Calculated properties

DFT (r2SCAN) run on IrPTe (Pbca), (001) surface, 18.3 Å film finished: VBM depth below vacuum = 5.05 eV
r2SCAN+D3(BJ) run on tin sulfide SnS2 (R-3m, #166), atomically thin sheet, 3 layers finished: VBM depth below vacuum = 7.05 eV [observed: SnS2 (P-3m1): ionisation energy = 6.54 eV]